{"compound": "Gd2S3-type Sc2O3", "system": "holes", "method": "HSE06 + spin-orbit coupling", "Seebeck coefficient (1e+18 cm⁻³ doping, 600 K) [μV K⁻¹]": 743, "Seebeck coefficient (1e+19 cm⁻³ doping, 600 K) [μV K⁻¹]": 545, "Seebeck coefficient (1e+20 cm⁻³ doping, 600 K) [μV K⁻¹]": 347, "Seebeck coefficient (1e+21 cm⁻³ doping, 600 K) [μV K⁻¹]": 151}
{"compound": "Cu2GeO3", "space_group": "Imm2", "system": "electrons", "method": "r2SCAN + spin-orbit coupling", "remark": "The undoped crystal's own electrons and holes change the coefficient by 10 μV/K or more up to 10¹⁹ per cm³ at 300 K, up to 10²⁰ at 600 K and up to 10²⁰ at 900 K, and the second set's often at heavier doping and lower temperature too. Those values hang on the gap, and on giving electrons and holes the same relaxation time. r2SCAN can close a real gap. HSE06 gives these bands a gap of 1.30 eV", "Seebeck coefficient (1e+18 cm⁻³ doping, 600 K) [μV K⁻¹]": -82, "Seebeck coefficient (1e+19 cm⁻³ doping, 600 K) [μV K⁻¹]": -85, "Seebeck coefficient (1e+20 cm⁻³ doping, 600 K) [μV K⁻¹]": -90}
{"compound": "Ca4CN4", "space_group": "Pnma", "system": "electrons", "method": "HSE06 + spin-orbit coupling", "Seebeck coefficient (1e+18 cm⁻³ doping, 600 K) [μV K⁻¹]": -508, "Seebeck coefficient (1e+19 cm⁻³ doping, 600 K) [μV K⁻¹]": -313, "Seebeck coefficient (1e+20 cm⁻³ doping, 600 K) [μV K⁻¹]": -136, "Seebeck coefficient (1e+21 cm⁻³ doping, 600 K) [μV K⁻¹]": -33}
{"compound": "Zn5Te4S", "space_group": "Imm2", "system": "holes", "method": "HSE06 + spin-orbit coupling", "Seebeck coefficient (1e+18 cm⁻³ doping, 600 K) [μV K⁻¹]": 522, "Seebeck coefficient (1e+19 cm⁻³ doping, 600 K) [μV K⁻¹]": 326, "Seebeck coefficient (1e+20 cm⁻³ doping, 600 K) [μV K⁻¹]": 141, "Seebeck coefficient (1e+21 cm⁻³ doping, 600 K) [μV K⁻¹]": 49}
{"compound": "NH4VO2(SO4)·3H2O", "space_group": "P2_1", "system": "electrons", "method": "r2SCAN + spin-orbit coupling", "remark": "The electrons are so heavy that they may hop rather than move in bands, which the calculation assumes", "Seebeck coefficient (1e+18 cm⁻³ doping, 600 K) [μV K⁻¹]": -792, "Seebeck coefficient (1e+19 cm⁻³ doping, 600 K) [μV K⁻¹]": -593, "Seebeck coefficient (1e+20 cm⁻³ doping, 600 K) [μV K⁻¹]": -394, "Seebeck coefficient (1e+21 cm⁻³ doping, 600 K) [μV K⁻¹]": -192}
{"compound": "TlHoSe2", "space_group": "R-3m", "system": "holes", "method": "HSE06", "Seebeck coefficient (1e+18 cm⁻³ doping, 600 K) [μV K⁻¹]": 424, "Seebeck coefficient (1e+19 cm⁻³ doping, 600 K) [μV K⁻¹]": 232, "Seebeck coefficient (1e+20 cm⁻³ doping, 600 K) [μV K⁻¹]": 84}
{"compound": "PdGeS", "space_group": "Pca2_1", "system": "electrons", "method": "HSE06 + spin-orbit coupling", "Seebeck coefficient (1e+18 cm⁻³ doping, 600 K) [μV K⁻¹]": -395, "Seebeck coefficient (1e+19 cm⁻³ doping, 600 K) [μV K⁻¹]": -287, "Seebeck coefficient (1e+20 cm⁻³ doping, 600 K) [μV K⁻¹]": -131, "Seebeck coefficient (1e+21 cm⁻³ doping, 600 K) [μV K⁻¹]": -63}
{"compound": "SrBa2O3", "space_group": "Fddd", "system": "electrons", "method": "HSE06 + spin-orbit coupling", "Seebeck coefficient (1e+18 cm⁻³ doping, 600 K) [μV K⁻¹]": -605, "Seebeck coefficient (1e+19 cm⁻³ doping, 600 K) [μV K⁻¹]": -407, "Seebeck coefficient (1e+20 cm⁻³ doping, 600 K) [μV K⁻¹]": -216, "Seebeck coefficient (1e+21 cm⁻³ doping, 600 K) [μV K⁻¹]": -62}
{"compound": "Ba2TaN3", "space_group": "C2/c", "system": "electrons", "method": "r2SCAN + spin-orbit coupling", "Seebeck coefficient (1e+18 cm⁻³ doping, 600 K) [μV K⁻¹]": -605, "Seebeck coefficient (1e+19 cm⁻³ doping, 600 K) [μV K⁻¹]": -407, "Seebeck coefficient (1e+20 cm⁻³ doping, 600 K) [μV K⁻¹]": -216, "Seebeck coefficient (1e+21 cm⁻³ doping, 600 K) [μV K⁻¹]": -81}
{"compound": "Ir5Hf3B2", "space_group": "P4/mbm", "system": "holes", "method": "HSE06 + spin-orbit coupling", "Seebeck coefficient (1e+18 cm⁻³ doping, 600 K) [μV K⁻¹]": 0, "Seebeck coefficient (1e+19 cm⁻³ doping, 600 K) [μV K⁻¹]": 0, "Seebeck coefficient (1e+20 cm⁻³ doping, 600 K) [μV K⁻¹]": -1, "Seebeck coefficient (1e+21 cm⁻³ doping, 600 K) [μV K⁻¹]": -2}
{"compound": "Ga2GeS", "space_group": "I-42d", "system": "holes", "method": "r2SCAN + spin-orbit coupling", "remark": "The undoped crystal's own electrons and holes change the coefficient by 10 μV/K or more up to 10¹⁸ per cm³ at 900 K, and the second set's often at heavier doping and lower temperature too. Those values hang on the gap, and on giving electrons and holes the same relaxation time. r2SCAN usually makes a gap too narrow. HSE06 gives these bands a gap of 1.54 eV", "Seebeck coefficient (1e+18 cm⁻³ doping, 600 K) [μV K⁻¹]": 717, "Seebeck coefficient (1e+19 cm⁻³ doping, 600 K) [μV K⁻¹]": 520, "Seebeck coefficient (1e+20 cm⁻³ doping, 600 K) [μV K⁻¹]": 326, "Seebeck coefficient (1e+21 cm⁻³ doping, 600 K) [μV K⁻¹]": 148}
{"compound": "Al2InBiS6", "space_group": "C2/c", "system": "holes", "method": "HSE06 + spin-orbit coupling", "Seebeck coefficient (1e+18 cm⁻³ doping, 600 K) [μV K⁻¹]": 603, "Seebeck coefficient (1e+19 cm⁻³ doping, 600 K) [μV K⁻¹]": 405, "Seebeck coefficient (1e+20 cm⁻³ doping, 600 K) [μV K⁻¹]": 215, "Seebeck coefficient (1e+21 cm⁻³ doping, 600 K) [μV K⁻¹]": 62}
{"compound": "Al4CdSb4S", "space_group": "R3m", "system": "holes", "method": "r2SCAN + spin-orbit coupling", "remark": "The undoped crystal's own electrons and holes change the coefficient by 10 μV/K or more up to 10¹⁸ per cm³ at 900 K, and the second set's often at heavier doping and lower temperature too. Those values hang on the gap, and on giving electrons and holes the same relaxation time. r2SCAN usually makes a gap too narrow. HSE06 gives these bands a gap of 1.14 eV", "Seebeck coefficient (1e+18 cm⁻³ doping, 600 K) [μV K⁻¹]": 449, "Seebeck coefficient (1e+19 cm⁻³ doping, 600 K) [μV K⁻¹]": 255, "Seebeck coefficient (1e+20 cm⁻³ doping, 600 K) [μV K⁻¹]": 106, "Seebeck coefficient (1e+21 cm⁻³ doping, 600 K) [μV K⁻¹]": 49}
{"compound": "MgAgF3", "space_group": "R-3c", "system": "electrons", "method": "HSE06 + spin-orbit coupling", "Seebeck coefficient (1e+18 cm⁻³ doping, 600 K) [μV K⁻¹]": -492, "Seebeck coefficient (1e+19 cm⁻³ doping, 600 K) [μV K⁻¹]": -296, "Seebeck coefficient (1e+20 cm⁻³ doping, 600 K) [μV K⁻¹]": -123}
{"compound": "Cd2TeS", "space_group": "R3m", "system": "holes", "method": "r2SCAN + spin-orbit coupling", "remark": "The undoped crystal's own electrons and holes change the coefficient by 10 μV/K or more up to 10¹⁹ per cm³ at 600 K and up to 10¹⁹ at 900 K, and the second set's often at heavier doping and lower temperature too. Those values, of which some even have their sign reversed, hang on the gap, and on giving electrons and holes the same relaxation time. r2SCAN usually makes a gap too narrow. HSE06 gives these bands a gap of 0.59 eV", "Seebeck coefficient (1e+18 cm⁻³ doping, 600 K) [μV K⁻¹]": 21, "Seebeck coefficient (1e+19 cm⁻³ doping, 600 K) [μV K⁻¹]": 283, "Seebeck coefficient (1e+20 cm⁻³ doping, 600 K) [μV K⁻¹]": 140, "Seebeck coefficient (1e+21 cm⁻³ doping, 600 K) [μV K⁻¹]": 44}
{"compound": "UPbBa2O6", "space_group": "Fm-3m", "system": "holes", "method": "r2SCAN + spin-orbit coupling", "remark": "The undoped crystal's own electrons and holes change the coefficient by 10 μV/K or more up to 10¹⁸ per cm³ at 900 K, and the second set's often at heavier doping and lower temperature too. Those values hang on the gap, and on giving electrons and holes the same relaxation time. r2SCAN usually makes a gap too narrow. HSE06 gives these bands a gap of 2.46 eV", "Seebeck coefficient (1e+18 cm⁻³ doping, 600 K) [μV K⁻¹]": 787, "Seebeck coefficient (1e+19 cm⁻³ doping, 600 K) [μV K⁻¹]": 589, "Seebeck coefficient (1e+20 cm⁻³ doping, 600 K) [μV K⁻¹]": 391, "Seebeck coefficient (1e+21 cm⁻³ doping, 600 K) [μV K⁻¹]": 195}